Calculated properties

rock-salt GaN doped with 8.33 at.% Cr (cation basis), no applied stress, one SQS realization with cell contents Ga₄₄Cr₄N₄₈ by DFT (PBEsol) (remark: the same calculation in r2SCAN+rVV10 missed its lab check; an electronic state is unsure) => energy relative to the wurtzite phase 670.6 meV per formula unit
trigonal Pd₂Al₃ [P3̄m1], freestanding nanowire (growth direction [21̄1̄0], diameter 0.58 nm), 7 atoms per unit cell, composition Al₄Pd₃ by RPBE on rescaled r2SCAN geometries (remark: not checked against measurements) => excess energy over the bulk crystal (0 K, surplus atoms referred to Pd metal) 0.879 eV/atom, excess energy per nominal surface area (0 K, surplus atoms referred to Pd metal) 1.25 J/m²
amorphous In-Ga-Zn-O (In:Ga:Zn = 2:3:1), O atom (bonded to 2 In and 1 Ga; 3.84 Å from the defect) at interstitial H (charge +1; as a hydroxyl; nearest metals Ga at 2.5 Å, In at 2.7 Å, In at 2.9 Å, Zn at 3.1 Å and Ga at 3.1 Å) by HSE06 on r2SCAN geometries (remark: such values missed their lab check; a learned potential made the glass) => quadrupole coupling C_Q of ¹⁷O 5.32 MHz
vertical stack of monolayer MoSe₂ (top) and polar monolayer CuBiP₂Se₆ (bottom), 2×2 overlayer on a 1×1 polar layer strained to match it, going from the state polarized away from MoSe₂ to the state polarized toward it by optB86b-vdW (remark: not checked against measurements; sensitive to the choice of valence shells) => change in energy -1.05 meV/Å²